amorphous indium-zinc oxide (2:1 In:Zn), Zn atom (bonded to 4 O and 1 H; to 4 O without the defect; 2.06 Å from the defect) at interstitial H (charge -1; as H on metal; nearest metals Zn at 1.9 Å, In at 2.0 Å, Zn at 2.1 Å, Zn at 2.8 Å and In at 3.3 Å) by DFT-r2SCAN (remark: not checked against measurements; a learned potential made the glass; usually not the lowest form at this charge; without the cell's charged background, about 0.2 eV higher per unit of positive charge; with the core hole its sign may differ) -> initial-state chemical shift of the Zn 1s binding energy from its mean in the defect-free film -0.15 eV, defect-induced initial-state shift in the Zn 1s binding energy of the same atom -0.23 eV
clean AlN(10-10), C atom (in C2H6N; bonded to 3 H and N; C-N 1.43 Å) of reacted ZrCp(NMe2)3 (split into C9H17N2Zr (on Al and N) and C2H6N (on Al)), adsorption density 0.59 nm⁻² by r2SCAN ΔSCF on r2SCAN+rVV10 geometries (remark: its lab check passed, but had no case like this; other products may be lower) -> binding energy E_b of the carbon 1s level with respect to the vacuum level of the surface without adsorbates (calibrated to one measured line) 290.58 eV
diffusion of the interstitial Cu along the Σ5 (001) twist grain boundary in rock-salt TiN by DFT-PBEsol (remark: not checked against measurements) -> energy barrier to migration along [310] 5.28 eV, energy barrier to migration along [-130] 5.28 eV, minimum migration barrier over directions, relative to the bulk value 4.01 eV, migration barrier in the easiest direction minus the bulk's, plus the segregation energy -3.18 eV
Mg replacing Si at the (113) twin boundary of C54-type TiSi2, solute coverage 1.4 nm⁻², axes a < b < c by r2SCAN + Landauer transport (remark: this method missed its lab check on pure metals' clean boundaries; may not be converged) -> segregation-induced change in GB specific resistance 0.15 fΩ m², area-normalized resistance 1.82 fΩ m², mean probability of electron backscattering at the interface 52.2 %, G/A (Landauer) 0.2869 ×10¹⁵ S/m²
Cu(P(CH3)3)(acac) adsorbed on Al-terminated θ-CuAl2(001) precovered with 1.6 acac per nm², 1.83 nm² cell, acac: acetylacetonate by rev-vdW-DF2 (remark: the surface itself rearranges; an adsorbed state may be short-lived; it may split as it lands) -> net adsorbate charge (Bader partitioning of the electron density) -2.99 e, ΔΦ (after minus before adsorption) -0.37 eV, ω_max of the adsorbate (harmonic) 3059 cm⁻¹
cyclo[C(CH3)(SiI3)CHCHCHCH] adsorbed on Si-terminated ZrSi2(021) (axes c < a < b) by r2SCAN+rVV10//rev-vdW-DF2 (remark: the same calculation in rev-vdW-DF2 missed its lab check) -> chemisorption or physisorption energy (negative if bound) -1.40 eV, ΔE_form (ref. CH4(g), SiH4(g), HI(g), H2(g)) 3.77 eV
Ta(110) with 0.8 Cl per nm² on its terrace, etch step *TaOCl + *Cl → TaOCl2(g) (the Ta is an adatom, and takes Cl from the terrace), 1.23 nm² cell by r2SCAN+rVV10 (remark: not checked against measurements) -> E_rxn to the adsorbed product state 0.61 eV, ΔE_r to the lowest-energy adsorbed product found 0.43 eV
Cl–H bond scission in HCl* to give Cl* and H* on Si-terminated tetragonal WSi2(112) in the presence of 7.2 preadsorbed N per nm², slab area 1.24 × 10⁻¹⁴ cm² per cell by harmonic transition-state theory on r2SCAN+rVV10//rev-vdW-DF2 (remark: the same calculation in rev-vdW-DF2 missed its lab check on clean surfaces' barriers; the saddle has no imaginary mode on a rigid slab; the surface itself rearranges; any barrier to entering the layer is left out) -> base-10 logarithm of the reaction probability per incident gas molecule at 300 °C, if not blocked by the layer -1.2
CuAu-I GaAlAs2, vanadium-for-aluminum substitution, ordered phase of the alloy by r2SCAN with HSE06 band edges (remark: this method missed its lab check on levels) -> zero-phonon energy for hole capture at a centre of charge -1 1.59 eV, Franck-Condon shift d_FC for capture of a hole by a center of charge -1 0.17 eV, average phonon energy ⟨ħω⟩ for hole trapping at a defect of charge -1 23 meV, lower bound to the Huang-Rhys S factor for hole capture at a centre in charge state -1 7.2, classical barrier ΔE_b for non-radiative hole capture in the -1 charge state 3.01 eV, FWHM at 300 K of the luminescence from hole capture by a centre of charge -1 0.23 eV
bare Ru(0001), band of the symmetric Ru-Si stretch of Si bonded to three Ru (one mode per cell) at the reacting site after the step SiH2Cl* → SiH2* + Cl* (earlier: SiH2Cl2 dissociates at its bond to Cl), 1.0 nm² cell by r2SCAN+rVV10 (remark: two H had left the Si atom beforehand, which the equation doesn't show; the product may have lower forms) -> average interatomic distance in the bonds that stretch 2.350 Å, Cartesian force constant of the bonded pair projected onto the bond axis 6.7 eV/Å²
first intermediate in the aqueous cleavage of the Si-Si bond of SiH-Si at a corner of a ten-atom cage cut from silicon and capped with H, as on a (111) face (a cluster model of silicon) by HF2⁻ with NH4⁺, 3 further explicit waters, etchant at 1 mol/L, its parts already together, associative path; at this point: adduct by B3LYP-D4/C-PCM -> silicon–silicon separation along the bond to the leaving group 2.349 Å, new-bond length d(Si–F) 1.891 Å, angle between the newly bound group and the leaving group at the reaction center 90 degrees
gas-phase dissociative electron attachment e⁻ + NbHEt4 → NbHEt3 + C2H5⁻ by r2SCAN-D4//ωB97X-D3(BJ) (remark: not checked against measurements) -> thermochemical threshold E_th(0 K) 2.23 eV
Rh [No. 225], H adatom on the (111) surface, non-reconstructed (332) vicinal, 12.3 Å terraces separated by close-packed type-B steps with triangular microfacets, H occupying fcc step sites 8.0 Å apart along the step, each binding 2 Rh on the step edge and 1 in the terrace by DFT-PBEsol (remark: not checked against measurements) -> relative energy ΔE with respect to the most favorable terrace site -0.02 eV
BN [F-43m], vacancy of N next to interstitial H, charge +1, spin 1/2, about C3v symmetry, nucleus: B with 1 H at 1.22 Å and 3 N at 1.54 Å, 1.22 Å from the atom with the most spin by DFT-HSE06 (remark: in a test radical the isotropic part was over 25% off the all-electron value) -> ¹¹B Fermi contact term A_iso 140 MHz, b(¹¹B) (A∥ = a + 2b) 19.1 MHz
reaction SiH3CH3* → CH3* + SiH3* on Si-terminated NbSi2(10-12) precovered with 7.8 CH3 per nm², slab area 1.53 × 10⁻¹⁴ cm² per cell by harmonic transition-state theory on rev-vdW-DF2 (remark: this method missed its lab check on clean surfaces' barriers; the barrier may be far too high, as the path may not begin at the reactant's lowest pose; the surface itself rearranges; the layer rearranges into a higher form than its reference, and a lower one may exist; may include a further rebuilding of the surface; only an estimate, as no saddle converged) -> base-10 logarithm of the reaction probability per incident gas molecule at 300 °C, if not blocked by the layer -15.0
Si–N bond-breaking reaction between HF and SiF3-NHSiH3 (silicon nitride in the cluster approximation) under aqueous conditions, 1 M etchant, 2 more waters treated explicitly, associative channel by PBE0-D3(BJ)/SMD//B3LYP-D4 (remark: this method missed its lab check) -> Gibbs free energy of the reactant complex relative to the separated reactants at 25 °C 28.2 kJ/mol, ΔG‡(TS1) vs. separated reactants (Si–F formation + H transfer, 25 °C) 33.8 kJ/mol, relative free energy ΔG of the adduct IM1 at 25 °C (separated reactants taken as zero) 13.9 kJ/mol, second-intermediate free energy referenced to the free reactants (adduct, 25 °C) -19.6 kJ/mol, Gibbs free energy of TS3 (Si-O bond formation) relative to the separated reactants at 25 °C -7.6 kJ/mol, Gibbs free energy of the third intermediate (adduct) relative to the separated reactants at 25 °C -40.6 kJ/mol
polar orthorhombic (Pca21) Hf0.5Zr0.5O2 with Sc on 3.12% of the cation sites and P on 3.12% of the cation sites, stress-free, one quasi-random Hf15Zr15ScPO64 cell, uniform polarization reversal through the tetragonal structure by HSE06 on r2SCAN+rVV10 geometries (remark: not checked against measurements; the tetragonal structure is distorted) -> ferroelectric switching barrier 53.4 meV per formula unit
crystalline Si(001) with a nitrided SiO2 overlayer, Si atom (bonded to 1 N at 1.85 Å and 3 Si at 2.33 to 2.45 Å; bonded to the added N; 2.4 Å into the Si from the interface) at a Si dangling bond (backed by three Si) with N in place of the Si (charge 0; 1.8 Å into the Si from the interface) in a stack by r2SCAN ΔSCF on HSE06 geometries (remark: atoms' shifts narrowly missed their lab check; one small model of the interface; the frozen core made Si's shifts 12% too large in test molecules) -> Si 2p chemical shift relative to the same atom in the absence of the defect 0.98 eV
cubic Sc2O3, nitrogen-for-oxygen substitution, spin-polarized, total moment 1 μB at charge state +4 and 2 μB at charge state +3, not the lowest-energy structure but a metastable one at charge state +4 by HISS (remark: may be a broken-symmetry spin state; one charge is never the lowest (negative U); an unsure charge correction; such values missed their lab check) -> E_em for electron capture at q = +4 (vertical, if radiative) 4.58 eV, vertical photoionisation energy for hole release from charge state +4 2.07 eV
hexagonal 2H-MoTe2 (P63/mmc) with Mo sites 2% occupied by Ta (2.6×10²⁰ dopants/cm³), neutral dopants periodically arranged in the layered bulk, cell fixed to the undoped r2SCAN+rVV10 one, spin-orbit interaction omitted by LAK on r2SCAN+rVV10 geometries (remark: not checked against measurements) -> band velocity renormalization v/v_undoped at the Fermi surface (corrected for Brillouin-zone folding) 0.94, Fermi-surface spectral weight of the unfolded band 73 %, Ta-derived fraction of the band at the Fermi level E_F 3.8 %, Fermi-surface band character from the original atom on the dopant site, before substitution 1.4 %
the gas-phase protolysis ZrCl3F + HF → ZrCl2F2 + HCl by transition-state theory with Eckart tunneling on r2SCAN-D4//ωB97X-D3(BJ) (remark: the same calculation in ωB97M-V missed its lab check on rates) -> log₁₀ of the second-order rate constant (cm³ molecule⁻¹ s⁻¹) in the infinite-pressure limit at 100 °C -11.0, log₁₀ of the second-order rate constant (cm³ molecule⁻¹ s⁻¹) in the infinite-pressure limit at 200 °C -11.4, log₁₀ of the second-order rate constant (cm³ molecule⁻¹ s⁻¹) in the infinite-pressure limit at 300 °C -11.6, log₁₀ of the second-order rate constant (cm³ molecule⁻¹ s⁻¹) in the infinite-pressure limit at 400 °C -11.8
HfZrO4 [No. 7], fluorine–lanthanum complex (F_{O}–La_{Hf}), polar orthorhombic phase, Hf and Zr in alternate (001) planes, charge -1, spin 1/2, on the O site with 1 Hf and 2 Zr at a mean 2.11 Å, about C1 symmetry, nucleus: O with 2 Zr at 2.14 to 2.15 Å and 2 Hf at 2.14 to 2.19 Å, 2.15 Å from the atom with the most spin by r2SCAN on HSE06 geometries (remark: in a test radical the isotropic part was over 25% off the all-electron value) -> a_iso(¹⁷O) -9.02 MHz, anisotropic ¹⁷O hyperfine coupling constant b (A∥ = a + 2b) -7.10 MHz
hydroxylated monoclinic HfO2(-111) surface (2.3 terminal OH/nm², 2.3 bridging OH/nm²), surface O atom (bonded to H and 3 Hf; 1.1 Å below the adsorbate-free surface's top heavy atom) beside reacted PCl3 (split into Cl2P (on Hf and O) and Cl (on Hf)), adsorption density 0.76 nm⁻² by r2SCAN ΔSCF on r2SCAN+rVV10 geometries (remark: its lab check passed, but had no case like this; other products may be lower) -> binding energy E_b of the oxygen 1s level with respect to the vacuum level of the surface without adsorbates (calibrated to one measured line) 537.44 eV, O 1s BE shift from the substrate signal 2.24 eV, O 1s XPS shift due to initial-state effects, measured from the substrate's own peak 1.26 eV, final-state component of the O 1s CLS (referenced to the substrate line) 0.98 eV
β-Si3N4(0001) with NH2 and NH coverages of 6.0 and 6.0 nm⁻², band of the antisymmetric N-H stretch of weakly hydrogen-bonded NH2 bonded to Si (one mode per cell) at the reacting site before the step N-H* + SiHCl3 → N-SiHCl2* + HCl, computational cell 1.5 nm² in area by rev-vdW-DF2 (remark: such values missed their lab check in r2SCAN+rVV10) -> harmonic vibrational wavenumber ν̃ 3492 cm⁻¹